Formula	Symmetry	System	lab value	Theory	Remark	Result
Te	Pm-3m, cubic	-	Te (hexagonal, P3121): band gap = 0.34 eV	HISS	-	computed band gap 0.00 eV
SrTiH<sub>4</sub>	R-3m, rhombohedral	-	-	PBEsol+DMFT	-	largest lasting moment of a d shell in the paramagnet 0.551 μB; largest instantaneous moment of a d shell 1.767 μB; mass enhancement of the quasiparticles 1.620
TaWZr<sub>2</sub>S<sub>8</sub>	P3m1, trigonal	-	-	r2SCAN	doubtful: it includes the strain energy of another functional's geometry	formation energy -1.26 eV per atom
ZrNiPdSi<sub>2</sub>	I-4m2, tetragonal	-	-	TM	-	volume 14.5 Å³ per atom
BaAg<sub>2</sub>Pd	Cmcm, orthorhombic	-	-	PBEsol	-	volume 23.8 Å³ per atom
TaRuCoGa	P4/nmm, tetragonal	-	-	HSE06	-	computed band gap 0.00 eV
Ba<sub>2</sub>HfZrF<sub>12</sub>	C222, orthorhombic	+0.5% biaxial strain parallel to (100)	-	PBEsol	-	energy relative to the unstrained cell 0.164 meV/atom; mean in-plane stress, positive in tension 0.898 GPa
Mg<sub>2</sub>YAsO<sub>6</sub>	R3, rhombohedral	-	-	r2SCAN	-	computed smallest direct gap 4.752 eV
MgO	R3m, rhombohedral	using the ZnO cell parameters	unstrained MgO (Fm-3m): band gap = 7.8 eV (direct)	HSE06	-	computed band gap 5.28 eV
MgNi2O5	Cmcm	spins ferromagnetic	-	vdW-DF	doubtful: it includes the strain energy of another functional's geometry	formation energy -1.21 eV per atom
YWO<sub>4</sub>	Cmmm, orthorhombic	-1.5% biaxial strain parallel to (010)	-	SevenNet-l3i5 (machine-learned potential)	-	energy relative to the unstrained cell 9.335 meV/atom; mean in-plane stress, positive in tension -7.538 GPa
UCo<sub>2</sub>Ni<sub>2</sub>In	Imm2, orthorhombic	-	-	BEEF-vdW	doubtful: it includes the strain energy of another functional's geometry	formation energy -0.12 eV per atom
MnTaNb	P3m1, trigonal	using the TiTaNb cell parameters	-	PBEsol	-	mean distance to the nearest neighbour 2.791 Å; mean distance from the Mn site to its 14 nearest neighbours 3.010 Å
monoclinic Nb<sub>12</sub>WO<sub>33</sub>	-	(100) biaxial strain, ε<sub>∥</sub> = +1%, ε<sub>⊥</sub> = 0	-	PBEsol	-	energy relative to the unstrained cell 2.972 meV/atom; mean in-plane stress, positive in tension 3.494 GPa
MoCo<sub>2</sub>NiSi<sub>5</sub>	Cm, monoclinic	-	-	PBEsol	-	volume 13.1 Å³ per atom
Pt<sub>4</sub>Cu<sub>3</sub>	R3, rhombohedral	-	-	r2SCAN	-	volume 13.9 Å³ per atom